First-principles data

Calculations on tetragonal Cu2BC2 (No. 139) with PBEsol yield a DOS near EF (about ±0.2 eV) of 0.336 states/eV per atom. With LDA, we obtain for trigonal Si2CGe (No. 156) (at 4 GPa) a volume per atom of 14.2 Å³/atom. Calculations on Ge2Si (P3m1) with HSE06@PBE yield a computed bandgap energy of 1.09 eV. Calculations on rhombohedral InAlO3 (indium aluminum oxide) (No. 161) with MACE-MPA-0+D3(BJ) (machine-learned potential) yield a Voigt–Reuss–Hill shear modulus of 95.71 GPa, a Hill-averaged Young's modulus of 242.5 GPa, an elastic stiffness constant C11 of 360.5 GPa, an elastic stiffness constant C12 of 156.6 GPa, an elastic stiffness constant C13 of 90.44 GPa and an elastic stiffness constant C33 of 228.7 GPa.